Computed values

## PtSc₂ in Pnma
r²SCAN results
B0: 97 GPa

## ScAlCO in P63mc
DD-r²SCANH results
bandgap difference (lowest direct − fundamental, DD-r2SCANH): 1.27 eV